According to DFT (PBEsol), LaLuPS (R3m) has a ρ(300 K) of 14.8 μΩ·cm.

At the DFT (PBEsol) level, MoRh₆Sn (P4/mmm) (same cell size and shape as MoRh₆Ga) shows a ρ(300 K) of 12.7 μΩ·cm.

According to DFT (PBEsol), LaScSe₂ (R3m) has a ρ(300 K) of 33.4 μΩ·cm.

According to DFT (PBEsol), ZrNi₂Sn (P6₃/mmc) has a ρ(300 K) of 33.1 μΩ·cm.

According to r2SCAN meta-GGA, Nb₄AuGaC₂ (P6̄m2) has a ρ(300 K) of 29.4 μΩ·cm.

At the DFT (PBEsol) level, V₂GaC (R3m) shows a ρ(300 K) of 15.4 μΩ·cm.

According to DFT (PBEsol), Sc₂HfN (Immm) has a ρ(300 K) of 33.6 μΩ·cm.

According to DFT (PBEsol), PdAgN₂ (P6₃/mmc) (remark: doubtful) has a ρ(300 K) of 126.3 μΩ·cm.

According to DFT (PBEsol), LaPdGa5 (P4/mmm) has a ρ(300 K) of 25.4 μΩ·cm.

According to DFT (PBEsol), ScHfPtZn (P4mm) has a ρ(300 K) of 46.4 μΩ·cm.

At the DFT (PBEsol) level, SrNiGe (P4/nmm) shows a ρ(300 K) of 49.1 μΩ·cm.

At the DFT (PBEsol) level, Y2Pt2Cu (Immm) shows a ρ(300 K) of 26.0 μΩ·cm.

According to DFT (PBEsol), WP₂ (Cmc2₁) (+6.75% shear deformation between [010] and [100]) has a ρ(300 K) of 38.4 μΩ·cm.

According to DFT (PBEsol), Mo3P (Pm-3n) has a ρ(300 K) of 22.4 μΩ·cm.

At the DFT (PBEsol) level, La2Rh3Ni (R-3m) shows a ρ(300 K) of 30.3 μΩ·cm.

According to DFT (PBEsol), RuCoNiAl₃ (P4mm) ((001)-plane biaxial strain: -1%) has a ρ(300 K) of 9.5 μΩ·cm.

According to DFT (PBEsol), ZrIr₂In (Pmmm) has a ρ(300 K) of 11.2 μΩ·cm.

According to DFT (PBEsol), HfVSi (P4/nmm) has a ρ(300 K) of 17.1 μΩ·cm.

According to r2SCAN meta-GGA, Ti₂N (P3̄m1) (same cell size and shape as Hf₂N) (remark: doubtful: a control may not isolate what it is meant to, or may not be quite as described) has a ρ(300 K) of 80.5 μΩ·cm.

At the DFT (PBEsol) level, C14 Be2V (P63/mmc) shows a ρ(300 K) of 31.7 μΩ·cm.

According to r2SCAN meta-GGA, Co₂AlGa₂ (P3̄m1) has a ρ(300 K) of 18.0 μΩ·cm.

At the r2SCAN meta-GGA level, Hf₄InAl (P6̄m2) shows a ρ(300 K) of 59.8 μΩ·cm.

At the r2SCAN meta-GGA level, Ga₄N₃As (P3m1) ((101̄0)-plane biaxial strain: +3%) shows a ρ(300 K) of 30.2 μΩ·cm.

According to r2SCAN meta-GGA, Ag (Fm-3m) has a ρ(300 K) of 1.8 μΩ·cm. As measured, Ag (Fm-3m) has a resistivity of 1.6 μΩ cm (bulk).